DFT results

Formula & Symmetry & Functional & Volume [Å³ per atom] \\
\hline
YHf$_3$N & Pm-3m, no. 221 & r²SCAN & 19.4 \\
TiSeCl & P21/m & r2SCAN+rVV10 & 21.9 \\